DFT results

| Formula | Space group | Case | Method | Result |
|---|---|---|---|---|
| tetragonal WReF8 | P4/mmm, no. 123 | - | hybrid DFT (HSE06) | net magnetization 0.00 Bohr magnetons per atom |
| MnVO3 | Im-3 | double counting: following, kelvin: 600 | PBEsol+DMFT at 600 K | DMFT average long-lived local moment per Mn atom 4.2 μ_B |
| tetragonal Cs3P7 | P4_1, no. 76 | - | a learned potential, on a structure that the potential relaxed and DFT didn't | MLIP-relaxed volume (no DFT relaxation) 33.00 Å3/atom; MLFF formation energy E_form of the MLFF-optimised structure without DFT re-optimisation -0.487 eV/atom; ΔE_MLIP vs. competing phases (MLIP-relaxed, not DFT-relaxed) 20 meV atom⁻¹ |
| rhombohedral W10C9 | R-3m, no. 166 | - | DFT (r2SCAN) | B0 390 GPa |